Calculated properties

Q: What does r2SCAN+U give for ScV(PO4)2 [C2/m]?
A: The electron density of states mass is 31 m_e, the effective density of conduction states at 300 K is 4.4e+21 per cm³, the distance to the next conduction band of its spin is 1.26 eV, the hole mass is 16 m_e, the hole density of states mass is 11 m_e and the effective density of valence states at 300 K is 9.6e+20 per cm³.